At the r2SCAN with the RPA's correction level, a neutral O vacancy in InVO4 (Cmcm) shows a formation energy of a neutral O vacancy including the random phase approximation correction of 4.54 eV.
According to r2SCAN with the RPA's correction, the V_O[0] defect in LiCuO (I4/mmm) has a formation energy of a neutral O vacancy including the random phase approximation correction of 4.51 eV.
According to r2SCAN with the RPA's correction, the V_O[0] defect in MgScAlO4 (R3m) has a formation energy of a neutral O vacancy including the random phase approximation correction of 6.88 eV.
According to r2SCAN with the RPA's correction, the V_O[0] defect in hafnon (HfSiO4) has a formation energy of a neutral O vacancy including the random phase approximation correction of 6.28 eV.
At the r2SCAN with the RPA's correction level, the V_O[0] defect in Mg6TiO8 (Fm-3m) shows a formation energy of a neutral O vacancy including the random phase approximation correction of 7.00 eV.
At the r2SCAN with the RPA's correction level, the V_O[0] defect in Ti2CO (I41/amd) shows a formation energy of a neutral O vacancy including the random phase approximation correction of 5.08 eV.
According to r2SCAN with the RPA's correction, the V_O[0] defect in GaRuO4 (P21/c) has a formation energy of a neutral O vacancy including the random phase approximation correction of 1.83 eV.
According to r2SCAN with the RPA's correction, a neutral O vacancy in HfMoO4 (Cmmm) has a formation energy of a neutral O vacancy including the random phase approximation correction of 5.63 eV.
At the r2SCAN with the RPA's correction level, the V_O[0] defect in Zn4Sn4O11 (P1) shows a formation energy of a neutral O vacancy including the random phase approximation correction of 3.05 eV.
At the r2SCAN with the RPA's correction level, a neutral O vacancy in BaZnO2 (P3121) shows a formation energy of a neutral O vacancy including the random phase approximation correction of 4.80 eV.
At the r2SCAN with the RPA's correction level, the V_O[0] defect in cubic BaZrO3 shows a formation energy of a neutral O vacancy including the random phase approximation correction of 7.16 eV.
At the r2SCAN with the RPA's correction level, the V_O[0] defect in TaO (Pm-3m) shows a formation energy of a neutral O vacancy including the random phase approximation correction of 5.51 eV.
At the r2SCAN with the RPA's correction level, the V_O[0] defect in BiNi2InO6 (R3) shows a formation energy of a neutral O vacancy including the random phase approximation correction of 1.69 eV.
At the r2SCAN with the RPA's correction level, a neutral O vacancy in PtSnO4 (I41md) shows a formation energy of a neutral O vacancy including the random phase approximation correction of 3.63 eV.
According to r2SCAN with the RPA's correction, the V_O[0] defect in Na2PdO2 (Immm) has a formation energy of a neutral O vacancy including the random phase approximation correction of 3.44 eV.
At the r2SCAN+U with the RPA's correction level, a neutral O vacancy in NiSeO4 (Cmcm) shows a formation energy of a neutral O vacancy including the random phase approximation correction of 1.01 eV.
At the r2SCAN with the RPA's correction level, the V_O[0] defect in cubic BaSnO3 shows a formation energy of a neutral O vacancy including the random phase approximation correction of 4.74 eV.
At the r2SCAN with the RPA's correction level, the V_O[0] defect in calcite-type AlBO3 shows a formation energy of a neutral O vacancy including the random phase approximation correction of 7.23 eV.